Mn in fcc Cu: grain-boundary diffusion, Σ9 (221)[1-10] symmetric tilt by RPBE (remark: the same calculation in r2SCAN missed its lab check) -> segregation energy from its most stable site in bulk Cu (negative if bound) -0.04 eV
α-alumina (R-3c), calcium–hydrogen complex (Ca_Al–H_i), charge +2, C1 symmetry, local vibrational mode: the highest of 2, mainly a stretch of O-H by HSE06 at r²SCAN's lattice (remark: rough, as the stretch pulls hard on its neighbours) -> harmonic wavenumber 3410 cm-1
a (110) superlattice of rutile TiO2 and GeO2, 1 and 3 cation planes in turn, stress-free by DFT (PBEsol) (remark: not checked against measurements) -> energy relative to 0.25 rutile TiO2 + 0.75 rutile GeO2 17.4 meV per formula unit
MoO2Cl2* + Si* → MoO2Cl* + SiCl* on Mo(110) (16.9 Si/nm² precoverage), 1.12 nm² cell by optB88-vdW//rev-vdW-DF2 (remark: the same calculation in rev-vdW-DF2 missed its lab check on clean surfaces' barriers; the surface itself rearranges; the layer rearranges into a higher form than its reference, and a lower one may exist; a ligand has nearly left the adsorbed molecule) -> activation barrier from the separately adsorbed reactants 0.83 eV
a-InGaZnO4 cooled at a rate of 3 × 10¹² K/s, In atom (with a share of the trapped electrons; neighbours O at 2.11, 2.21, 2.23 and 2.35 Å; nearest metal Zn at 2.58 Å; 2.5 Å from the defect) at interstitial H (charge -1; as a hydroxyl; nearest metals In at 2.5 Å, In at 2.5 Å, In at 2.7 Å, Zn at 2.8 Å and Zn at 2.8 Å) by r²SCAN ΔSCF (remark: not checked against measurements; a learned potential made the glass; it may ionize in a larger cell; metals trap two of the electrons, and in HSE06 such forms are almost never as stable as charge +1; includes a lasting rearrangement of the glass; without the cell's charged background, about 0.2 eV higher per unit of positive charge) -> core-level In 3d binding-energy shift (relative to its element's mean in the defect-free film) -0.79 eV
(0001) surface of β-Si3N4 bearing 6.0 NH2 and 6.0 NH per square nanometer, band of the antisymmetric Si-N stretch of NH bonded to two Si (one mode per cell) at the reacting site after the step N-H* + SiMe3Cl → N-SiMe2Cl* + CH4, 1.5 nm² cell by DFT (PBEsol) (remark: not checked against measurements; the product may have lower forms) -> infrared intensity (per cell, field normal to the surface) 110 km/mol
amorphous Hf2Si2O5N2, reaction Si-O + HF → Si-F + H-O of one molecule with one Si-O bond, at one 1.68 Å bond picked as typical, with the attacked Si bonded to 2 O and 2 N, and the leaving O to 1 Si and 2 Hf at angles of 92° and 127° to the bond by rev-vdW-DF2 on r²SCAN+rVV10 geometries (remark: the same calculation in r2SCAN+rVV10 missed its lab check on reaction energies; a learned potential made the glass; other bonds change too; the search is unsure in glasses with a metal; the attacked bond doesn't fully break) -> reaction energy (from the free gas and the empty glass, negative if favourable) -0.20 eV
normal-density amorphous SiO2 generated by bond switching, reaction Si-O + H2O → Si-OH + H-O of one molecule with one Si-O bond, mean over 3 typical bonds by r²SCAN on r²SCAN+rVV10 geometries (remark: the same calculation in r2SCAN+rVV10 missed its lab check on reaction energies; the glass is a bond-switching model; at some sites the attacked bond doesn't fully break) -> reaction energy (from the free gas and the empty glass, negative if favourable) 0.61 eV
*H2O + *O → 2 *OH over IrAl(110) (Al/Ir-terminated) by harmonic transition-state theory on r²SCAN+rVV10//rev-vdW-DF2 (remark: the same calculation in rev-vdW-DF2 missed its lab check on barriers) -> log10 of the forward rate constant in s⁻¹ (200 °C, per site at unit coverages) 9.1, log10 of the forward rate constant in s⁻¹ (300 °C, per site at unit coverages) 9.5, log10 of the forward rate constant in s⁻¹ (400 °C, per site at unit coverages) 9.8, log10 of the backward rate constant in s⁻¹ (300 °C, per site at unit coverages) 7.4
reactant complex of the gas-phase reaction Si(CH3)2(N(CH3)2)2 + cyclo[NHSiH2NHSiH2] → Si(CH3)2(N(CH3)2)(NHSiH2NHSiH2N(CH3)2), singlet; second reactant: a molecular model of a silazane ring of two Si; surface modeled: silicon nitride by ωB97X-D3(BJ) (remark: a structure keeps a stray imaginary mode) -> entropy at 298 K and 1 bar relative to the separated reactants -185.3 J/(mol K)
diamond cubic Si (Fd-3m), Ge on Si's site next to Zn on Si's site, charge -1, spin 1/2, about Cs symmetry, nucleus: Si with 4 Si at 2.36 Å, 5.91 Å from the atom with the most spin, mean of 2 alike by HSE06 hybrid DFT (remark: sensitive to the k-mesh; the isotropic part lacks core polarization) -> isotropic ²⁹Si hyperfine coupling a -6.88 MHz, axial ²⁹Si hyperfine coupling b (A∥ = a + 2b) -1.89 MHz
GaN (wurtzite), Be content 8.33% and Zr content 8.33% of cation sites, stress-free, one quasi-random Ga40Be4Zr4N48 cell by HSE06 hybrid DFT (remark: this method missed its lab check) -> calculated band gap (counting any defect levels) 3.2 eV